| crystal | method | remark | fragmentation energy at 0 K [eV] |
|---|---|---|---|
| gas-phase dissociation Mg(tBu)2⁻ → Mg(tBu)⁻ + tBu | ωB97M-V//ωB97X-D3(BJ) | not checked against measurements | 1.30 |
| the gas-phase dissociation PH(NEt2)2⁺ → PH(NEt2)⁺ + NEt2 | ωB97M-V//ωB97X-D3(BJ) | not checked against measurements | 2.17 |